a free-standing (100) film of 6 cation layers cut from antipolar orthorhombic (Pbca) ZrO2, indexed on a 10.1 × 5.3 × 5.1 Å cell, bare by r²SCAN+rVV10 (remark: the same calculation in HSE06 missed its lab check; the k-mesh can miss a band edge) -> depth of the bulk valence band maximum below the average of the two surface vacuum levels 7.77 eV
free-standing Hf₀.₅Zr₀.₅O₂ slab (parent phase: polar orthorhombic Pca21, orientation: (011), cation layers: 8), P along c, Hf and Zr ordered on alternate planes, adsorption of 1 × (Cl⁻ on the positive side, H⁺ on the negative side) per 37 Å² by one-shot HSE06 on r²SCAN+rVV10 orbitals and geometries (remark: not checked against measurements; sensitive to the arrangement of H; the k-mesh can miss a band edge) -> ionization potential (IP) on the positive-polarization side 9.09 eV, ionization energy of the negative polar surface 6.44 eV, electron affinity of the positive polar surface 4.03 eV, electron affinity of the negative polar surface 1.37 eV, calculated E_gap (counting any surface states) 5.07 eV
free-standing HfO₂ slab (parent phase: polar orthorhombic Pca21, orientation: (101), cation layers: 8), polarization axis c, -3% applied biaxial strain, 1 OH⁻ bound to the positively poled surface and as many H⁺ to the negatively poled one per 34 Å² cell by HSE06 on r²SCAN+rVV10 geometries (remark: this method missed its lab check; sensitive to the arrangement of H; the k-mesh can miss a band edge) -> IP (bulk VBM, P⁺ surface) 7.17 eV, ionisation potential from the bulk valence band maximum at the negatively polarised face 7.01 eV